First-principles data

We ran HSE06 on O substituting for N next to a B antisite on the N site in h-BN (P6₃/mmc, #194) (at the measured lattice, charge 0, spin 1/2, about C1 symmetry, nucleus: B with 2 N at 1.44 to 1.46 Å and 1 B at 1.57 Å, 1.57 Å from the atom with the most spin) and found that its ¹¹B quadrupolar coupling constant C_Q is 4.48 MHz, its asymmetry parameter η is 0.60, its N↑ − N↓ in the atom's Voronoi cell is 0.080 electrons, its local s-channel spin population (PAW-sphere projection) is -0.001 electrons and its p-projected spin magnetization within the atom's PAW sphere is 0.026 electrons.